Task: estimate the r²SCAN result for Y<sub>7</sub>Ni<sub>2</sub>S<sub>2</sub> (No. 44).
Answer: resistivity times mean free path along worst axis 85.2 ×10⁻¹⁶ Ω m² and spin polarisation of current 28 %